{"compound": "C2/c LiTa3O8(010) on Pnma Ca2Si(100), fit 3", "method": "r2SCAN+rVV10 with HSE06 band edges", "valence band offset Ev(film) − Ev(substrate) [eV]": -4.39, "conduction band offset Ec(film) − Ec(substrate) [eV]": -0.165}
{"compound": "CdSe(10-10) [P63mc] on BaAl2Te4(100) [P4/nbm]", "method": "r2SCAN+rVV10 with HSE06 band edges", "valence band offset Ev(film) − Ev(substrate) [eV]": -0.0625, "conduction band offset Ec(film) − Ec(substrate) [eV]": -0.617}
{"compound": "InGaO3(10-12) [P63/mmc] on Ag3PS4(100) [Pmn21], fit 2", "method": "r2SCAN+rVV10 with HSE06 band edges", "valence band offset Ev(film) − Ev(substrate) [eV]": -2.06, "conduction band offset Ec(film) − Ec(substrate) [eV]": -1.06}
{"compound": "NdOCl(001) [P4/nmm] on Si(100) [Fd-3m]", "method": "r2SCAN+rVV10 with HSE06 band edges", "remark": "4f levels left out", "valence band offset Ev(film) − Ev(substrate) [eV]": -1.89, "conduction band offset Ec(film) − Ec(substrate) [eV]": 2.93}
{"compound": "SnS2(0001) [P-3m1] on AgAlS2(110) [I-42d]", "method": "r2SCAN+rVV10 with HSE06 band edges", "valence band offset Ev(film) − Ev(substrate) [eV]": -0.656, "conduction band offset Ec(film) − Ec(substrate) [eV]": -1.56}
{"compound": "CsO(011) [Immm] on SnO2(100) [P42/mnm]", "method": "r2SCAN+rVV10 with HSE06 band edges", "valence band offset Ev(film) − Ev(substrate) [eV]": 2.95, "conduction band offset Ec(film) − Ec(substrate) [eV]": 3.32}
{"compound": "SrS(100) [Fm-3m] on MgS(100) [Fm-3m]", "method": "r2SCAN+rVV10 with HSE06 band edges", "valence band offset Ev(film) − Ev(substrate) [eV]": 0.503, "conduction band offset Ec(film) − Ec(substrate) [eV]": 0.0851}
{"compound": "C2/c SrGa4O7(100) on Fd-3m Si(110), fit 2", "method": "r2SCAN+rVV10 with HSE06 band edges", "valence band offset Ev(film) − Ev(substrate) [eV]": -2.72, "conduction band offset Ec(film) − Ec(substrate) [eV]": 0.542}
{"compound": "SrZn2As2(0001) [P-3m1] on Rb2TeCl6(111) [Fm-3m]", "method": "r2SCAN+rVV10 with HSE06 band edges", "valence band offset Ev(film) − Ev(substrate) [eV]": 2.76, "conduction band offset Ec(film) − Ec(substrate) [eV]": 0.774}
{"compound": "P-4m2 Si3Ge(112) [diamond structure (110)] on Amm2 La4O4Se3(110)", "method": "r2SCAN+rVV10 with HSE06 band edges", "valence band offset Ev(film) − Ev(substrate) [eV]": 1.48, "conduction band offset Ec(film) − Ec(substrate) [eV]": 0.0801}
{"compound": "GeSe(100) [Pnma] on La2SiO5(100) [P21/c]", "method": "r2SCAN+rVV10 with HSE06 band edges", "valence band offset Ev(film) − Ev(substrate) [eV]": 2.76, "conduction band offset Ec(film) − Ec(substrate) [eV]": -2.15}
{"compound": "AlGaN2(100) [Pmc21] [wurtzite (11-20)] on InGa3N4(010) [Cm] [wurtzite (11-20)]", "method": "r2SCAN+rVV10 with HSE06 band edges", "valence band offset Ev(film) − Ev(substrate) [eV]": -0.794, "conduction band offset Ec(film) − Ec(substrate) [eV]": 1.41}